DFT results

formula, theory, result
"substitutional Al on Si site 3 of plane 2, with 4 Si nearest neighbors, in sample 4 of an amorphous Ni₀.₅₀Si₀.₅₀ contact to Si", HSE06 + spin-orbit coupling, energy change on segregation from the bulk -0.37 eV; change in electron Schottky barrier height 0.269 eV
"atom of phosphorus inserted among 4 Ti and 4 Si neighbours in a void of the amorphous Ti₀.₅₀Si₀.₅₀ contact film on Si (sample no. 17, site no. 3)", a tunnelling model on HSE06 + spin-orbit coupling, log₁₀(ρ_c in Ω·cm²) -8.90
Si/amorphous Ti₀.₅₀Si₀.₅₀ interface (sample 11) with Ga in place of Si at site 1 of layer 1 (neighboring atoms: 3 Ti and 3 Si), "r2SCAN (VASP, unrelaxed)", energy change on segregation from the bulk -0.9 eV; change in electron Schottky barrier height 0.028 eV
oxygen on the Pt(111)-supported Pd monolayer following 3 L O₂ exposure at 350 K, kinetic Monte Carlo on r2SCAN (VASP), surface coverage of O atoms 0.06 ML
"substitutional Sn on Si site 1 of plane 4, with 4 Si nearest neighbors, in sample 3 of an amorphous Mo₀.₃₃Si₀.₆₇ contact to Si", HSE06 + spin-orbit coupling, energy change on segregation from the bulk 0.32 eV; change in electron Schottky barrier height -0.062 eV
"lead diffusion via the Si¹⁺-O-Si⁴⁺ pathway in Si(110)/SiO₂ interface model A (across path 28, ∠Si-O-Si = 150°)", PET-MAD (a learned potential), net energy change on hopping 1.25 eV
"Sb hopping along Si⁴⁺-O-Si⁴⁺ in amorphous SiO2, model A (across 1: Si-O-Si 119°)", "HSE06 (VASP, on a learned potential's structure)", migration energy barrier 0.19 eV
"Li jump via O-Si⁴⁺-O (Si(001)/SiO₂ interface, model B, around site 21, ∠Si-O-Si 150°/141°, ε = -1.5%, q = +1)", DFT-HSE06, formation energy referenced to the atom in crystalline Si and the host in the same charge state -1.95 eV; net energy change on hopping -0.550 eV; migration energy barrier 0 eV
Σ11(332) Cu grain boundary with O segregated to interstitial site 1, DFT-r2SCAN, excess free volume 0.326 Å; GB resistance-area product (RA) 0.49 fΩ m²
"P-doped a-Ti₀.₅₀(Si,Ge)0.50/Si₀.₅Ge₀.₅ contact stack (sample 10, dopant substituted for Ge at site 11 of the amorphous film, local environment of 6 Ti and 2 Si)", "r2SCAN (our DFT code, on VASP's structure)", energy change on segregation from the bulk -1.47 eV; change in electron Schottky barrier height -0.012 eV
O adsorbed on monolayer Ir on Rh(111) under -3.7% strain, the mean of r2SCAN and BEEF-vdW, O chemisorption energy at 1/4 ML -1.34 eV; E(swapped) − E(unswapped) for the top two layers under oxygen -0.18 eV atom⁻¹
Σ19 grain boundary on the (116) plane of molybdenum with oxygen in interstitial hole 1, "r2SCAN (CP2K, on a learned potential's structure, mesh ang: 28, transmission mesh ang: 130)", GB resistance-area product (RA) 0.903 fΩ m²